Simulation summary

A surface Ta atom (bonded to 5 N, and to Cl and Zr of the adsorbate; 0.5 Å below the adsorbate-free surface's top heavy atom; one of 2 alike) beside intact adsorbed ZrCl4 on clean cubic TaN(100) in a distorted geometry (adsorbed at an areal density of 0.65/nm²) was studied in r²SCAN+rVV10 (remark: the thin slab distorts; the surface is metastable, as it has a lower form), where its Ta-N bond length (min) equals 2.22 Å, its longest Ta–N bond length equals 2.32 Å, its Ta–Cl bond length to the adsorbate equals 2.51 Å and its Ta–Zr bond length to the adsorbate equals 2.90 Å.